formula  space group  case  experiment  theory  result
hexagonal BaAlSi  P-6m2, No. 187  Ca replacing Ba (Ca_Ba), 1 in 8  -  r²SCAN  lattice constant a 4.290 Å; lattice constant c 5.125 Å; mean distance from the doped site to its 12 nearest neighbours 3.507 Å; change in volume per atom -2.260 %
HgSnN2  R3m  -  -  GGA-PBEsol  lattice constant a 3.570 Å; lattice constant c 17.67 Å; density 8.873 g/cm³; mean distance to the nearest neighbour 2.108 Å; shortest distance between two atoms 2.021 Å
hexagonal Mg2MoN2Cl  P-6m2, No. 187  -  -  GGA-PBEsol  lattice constant a 3.066 Å; lattice constant c 9.625 Å
rhombohedral Hf2CN  R-3m, No. 166  Zr replacing Hf (Zr_Hf), 1 in 14  -  r²SCAN  lattice constant a 3.238 Å; lattice constant c 15.89 Å; mean distance from the doped site to its 6 nearest neighbours 2.316 Å; change in volume per atom 0.367 %
tetragonal HfO2  P42/nmc, No. 137  -  HfO2 (phase not stated): density = 10.2 g/cm³  GGA-PBE  lattice constant a 3.589 Å; lattice constant c 5.228 Å; density 10.38 g/cm³; mean distance to the nearest neighbour 2.064 Å; shortest distance between two atoms 2.064 Å
orthorhombic ordered Al0.5In0.5P0.5Sb0.5  Pmm2, No. 25  -  -  GGA-PBEsol  lattice constant a 4.208 Å; lattice constant b 4.277 Å; lattice constant c 5.997 Å
GeSi7  R3m  -  -  GGA-PBEsol  lattice constant a 3.862 Å; lattice constant c 37.76 Å
CsCl-type LuIr  -  Sc replacing Lu (Sc_Lu), 12.5% Sc  -  r²SCAN  lattice constant a 3.328 Å; mean distance from the doped site to its 8 nearest neighbours 2.848 Å; change in volume per atom -1.289 %